* tetragonal calcium squarate (CaC4O4) [I4/mcm, #140]: r²SCAN density 2.50 g/cm³, energy above competing phases 347 meV/atom, cohesive energy 6.11 eV/atom